When a surface O atom (bonded to 2 Ti, and to Al of the adsorbate; level with the adsorbate-free surface's top heavy atom) beside intact adsorbed AlMe2Cl on bare anatase TiO2(101) (coverage 0.86 per nm²) is calculated with r²SCAN+rVV10, the smallest bond length d(O–Ti) is 1.91 Å, the d_max(O–Ti) is 1.97 Å and the O(surface)-Al(adsorbate) bond distance is 1.84 Å.